Rb2ScAlF4Cl4 in I4/mmm
functional: hybrid DFT (HSE06)
remark: doubtful: it includes the strain energy of another functional's geometry
excess enthalpy over a mechanical mixture of P4/mmm RbScF2Cl2 and P4/mmm RbAlF2Cl2: -13.86 meV/atom

Be12Au in No. 139, indium-on-gold substitution, 1/4 substitution
functional: N12
electronic density of states near the Fermi level (within about 0.4 eV): 0.250 states/eV per atom

SnSiGe2 in Pmc21, neutral Ge vacancy (site 1 of 2), 32-atom cell
functional: DFT (r2SCAN)
remark: doubtful: the moment doesn't fit the electron count, so bands are partly filled on this k-mesh
computed highest occupied to lowest unoccupied eigenvalue gap: 0.000 eV

6H-ZnS, rhodium-on-zinc substitution (site 2 of 3), 1/18 substitution
functional: PET-OMat-S+D3(BJ) (machine-learned potential)
substitution energy E_sub: 2.97 eV

Ba2SrNBi in P4/mmm, neutral Sr vacancy, 30-atom cell, from the pure elements
functional: PET-OMat-S (machine-learned potential)
formation enthalpy: 1.96 eV

Co3Ni3Cu(10-10) slab in No. 176, 11.3 Å thin film
functional: DFT (LDA)
electronic density of states near the Fermi level (within about 0.2 eV): 1.282 states/eV per atom
spin polarization near E_F: -71.08 %
maximum site-projected spin moment: 1.857 μ_B

PbZnTe2 in No. 156, isolated sheet, 2 layers thick
functional: DFT (r2SCAN)
remark: doubtful
CBM depth below vacuum: 4.21 eV

SrAuP(100) slab in No. 36, 12.0 Å thin film
functional: PBEsol+D3(BJ)
remark: doubtful: it includes the strain energy of another functional's geometry
γ_surf: 0.82 J m⁻²

Mo2SeTe3 in No. 6, isolated sheet, 3 layers thick
functional: r2SCAN+D3(BJ)
cleavage energy E_cl: 0.42 J m⁻²

LaNi2Ga, slab cut parallel to the (10-10) plane, thickness ≈ 11 Å, indices referred to the ordered cell
functional: hybrid DFT (HSE06)
computed bandgap energy: 0.00 eV

In5GaS8 in No. 82, neutral vacant sulfur site (next to 4 In), 28-atom simulation cell
functional: hybrid DFT (HSE06)
electronic density of states near the Fermi level (within about 0.4 eV): 0.139 states/eV per atom

LaPdGa2Si in No. 5, indium-on-silicon substitution, 1/5 substitution
functional: DFT-PBEsol
substitution energy E_sub: 0.62 eV